r2SCAN+U predicts that monoclinic CaMnO6Pd2 in C2/m has a magnetic moment per atom of 0.00 Bohr magnetons per atom.
PBE gives tetragonal Ca12La in I4/m a calculated band gap Eg of 0.00 eV.
HSE06 predicts that rhombohedral LiLuO2 in R-3m has an atomic volume of 14.2 Å3/atom.
r2SCAN+rVV10 gives CuSi2O5 in Imm2 a magnetic moment per atom of 0.00 Bohr magnetons per atom.
r2SCAN gives monoclinic Ca4O9Ta2 in C2 (no spin) an atomic volume of 12.8 Å3/atom.
HSE06 predicts that orthorhombic ClPZr in Pmmn has a calculated band gap Eg of 0.70 eV.
r2SCAN+U predicts that orthorhombic Ni19O21 in Immm has a calculated band gap Eg of 0.00 eV.
HSE06+D3 predicts that tetragonal Br5CsLa2 in I4/mcm has a magnetic moment per atom of 0.00 Bohr magnetons per atom.
HSE06 gives orthorhombic O7SSi2 in C2221 a formation energy from the elements of -2.21 eV/atom.
PBE gives rhombohedral Ir4Mg2TaV in R-3m an atomic volume of 15.1 Å3/atom.
vdW-DF-cx predicts that rhombohedral NaS2Sm in R-3m has a ρ of 4.22 g/cm³ and an energy relative to the most stable decomposition products of -70 meV atom⁻¹.
r2SCAN predicts that Na3Sb5O13 in R3m has a formation energy from the elements of -1.70 eV/atom.
HSEsol predicts that tetragonal GeLi4Se4 in I-42m has a formation energy from the elements of -1.02 eV/atom.
PBEsol predicts that rhombohedral barium metatitanate has a ρ of 6.10 g/cm³. Measurements on BaTiO3 (P4mm) find a density of 6.017 g/cm³ (theoretical (fully dense) density).
r2SCAN+rVV10 gives RbMn2ScS4 in Cmme a ρ of 2.76 g/cm³, an energy relative to the most stable decomposition products of 267 meV atom⁻¹ and a cohesion energy of 4.35 eV/atom.
PBE gives trigonal CrF2O in P3112 a magnetic moment per atom of 0.00 Bohr magnetons per atom.